First-principles data

SrPd<sub>2</sub>Ag<sub>2</sub>Al (space group Cmmm) | r2SCAN | principal component of the electric field gradient at the strontium site 3.19 ×10²¹ V/m² | EFG asymmetry (Sr) 0.42 | Sr quadrupolar coupling constant C<sub>Q</sub> (absolute value) 23.5 MHz | maximum strontium nuclear quadrupole resonance (NQR) frequency 3.86 MHz | principal component of the electric field gradient at the palladium site 8.12 ×10²¹ V/m² | EFG asymmetry (Pd) 0.74
Sc<sub>2</sub>Zr (space group C2/m) | r2SCAN | elastic constant C<sub>46</sub> -0.7 GPa
BaCu<sub>7</sub>Zn<sub>5</sub> (space group Imm2) | r2SCAN | ⟨V<sub>Bader</sub>⟩(Ba) 24.1 Å^3 | ⟨V<sub>Bader</sub>⟩(Cu) 14.4 Å^3 | ⟨V<sub>Bader</sub>⟩(Zn) 14.5 Å^3
Dy4Ni2InGe4 (space group C2/m) | r2SCAN | interband ε<sub>2</sub> at 3 eV 15 | interband ε<sub>2</sub> at 5 eV 9.2